Simulation summary

amorphous In-Ga-Zn oxide (In:Ga:Zn = 2:2:1), O atom (neighbours Ga at 1.83 Å (which has 4 O), Ga at 1.87 Å (4 O), In at 2.32 Å (6 O)), defect-free, quenched sample 1, 1 eV broadening, energy scale calibrated to ZnO's measured peak by LAK with a full core hole on r2SCAN geometries (remark: not checked against measurements; a learned potential made the glass) => peak cross-section of the O K-edge absorption (1st of 2 peaks) 0.90 Mb, peak cross-section of the O K-edge absorption (2nd of 2 peaks) 0.98 Mb